Computed values

At the HSE06 level, the (100) surface of Mn4RhCo3 in I4/mmm (6.1 Å film) shows an electron work function of 4.10 eV.
According to PET-MAD-S 1.6+D3(BJ) (machine-learned potential), Sr2OPo in P4/nmm has a C44 of 13.93 GPa, a Poisson's ratio (Voigt–Reuss–Hill average) of 0.303, a longitudinal wave speed cL in a polycrystal of 3.605 km/s, a polycrystalline shear wave velocity of 1.918 km/s and an elastic-constant Debye temperature TD of 211.7 K.